First-principles data

Q: What does DFT (PBEsol) give for GaO3Sc (space group #148)?
A: The mass per unit volume is 5.017 g/cm³, the average nearest-neighbor distance is 2.001 Å, the length of lattice vector a is 5.234 Å, the lattice parameter c is 13.62 Å and the mean Ga-site bond distance (CN = 6) is 1.996 Å.

Task: estimate the HSE06 hybrid DFT result for Ba6K3O3P2Sb (space group #12).
Answer: mass per unit volume 4.478 g/cm³, average nearest-neighbor distance 2.785 Å, length of lattice vector a 12.81 Å, b-axis lattice constant 7.497 Å, lattice parameter c 9.060 Å and conventional-cell β 92.07 deg

Q: What does r2SCAN meta-GGA give for HfV2SiC4 (space group P3m1)?
A: The mass per unit volume is 6.117 g/cm³, the average nearest-neighbor distance is 1.938 Å, the length of lattice vector a is 3.318 Å, the lattice parameter c is 10.15 Å and the mean V-site bond distance (CN = 4) is 1.949 Å.

Task: estimate the HSE06 hybrid DFT result for Cu2ZnSiSSe3 (space group Cm) (Cm order with 50% unlike pairs).
Answer: mass per unit volume 4.910 g/cm³, average nearest-neighbor distance 2.275 Å, length of lattice vector a 10.81 Å, b-axis lattice constant 7.848 Å, lattice parameter c 7.806 Å and conventional-cell β 90.51 deg

Task: estimate the r2SCAN meta-GGA result for ordered GaAs0.75Sb0.25 (space group #115).
Answer: mass per unit volume 5.362 g/cm³, average nearest-neighbor distance 2.491 Å, length of lattice vector a 4.097 Å, lattice parameter c 11.54 Å and mean Ga-site bond distance (CN = 4) 2.506 Å

Q: What does r2SCAN meta-GGA give for NbTa2W8 (space group #12)?
A: The mass per unit volume is 17.76 g/cm³, the average nearest-neighbor distance is 2.753 Å, the length of lattice vector a is 16.32 Å, the b-axis lattice constant is 3.192 Å, the lattice parameter c is 7.167 Å and the conventional-cell β is 105.3 deg.

Q: What does r2SCAN meta-GGA give for Ag2NiW3 (space group #123)?
A: The mass per unit volume is 15.09 g/cm³, the average nearest-neighbor distance is 2.649 Å, the length of lattice vector a is 2.674 Å, the lattice parameter c is 12.71 Å and the mean Ag-site bond distance (CN = 12) is 2.860 Å.

Task: estimate the r2SCAN meta-GGA result for Hf2N2O (space group #12).
Answer: mass per unit volume 11.36 g/cm³, average nearest-neighbor distance 2.114 Å, length of lattice vector a 13.59 Å, b-axis lattice constant 3.239 Å, lattice parameter c 8.124 Å and conventional-cell β 100.4 deg

Q: What does DFT (PBEsol) give for H6RhSr (space group #166)?
A: The mass per unit volume is 4.198 g/cm³, the average nearest-neighbor distance is 1.750 Å, the length of lattice vector a is 6.386 Å, the lattice parameter c is 6.604 Å and the average distance from the H site to its first coordination shell is 1.649 Å.

Q: What does r2SCAN meta-GGA give for Au3BaCu2 (space group #191)?
A: The mass per unit volume is 11.85 g/cm³, the average nearest-neighbor distance is 2.763 Å, the length of lattice vector a is 5.825 Å, the lattice parameter c is 4.079 Å and the mean Au-site bond distance (CN = 8) is 2.778 Å.

Task: estimate the r2SCAN meta-GGA result for MoRh2 (space group #139).
Answer: mass per unit volume 11.67 g/cm³, average nearest-neighbor distance 2.681 Å, length of lattice vector a 2.747 Å, lattice parameter c 11.38 Å and mean Mo-site bond distance (CN = 12) 2.703 Å

Q: What does r2SCAN meta-GGA give for GaP3Sb2 (space group #71)?
A: The mass per unit volume is 5.572 g/cm³, the average nearest-neighbor distance is 2.687 Å, the length of lattice vector a is 3.847 Å, the b-axis lattice constant is 5.467 Å, the lattice parameter c is 11.51 Å and the mean Sb-site bond distance (CN = 6) is 2.749 Å.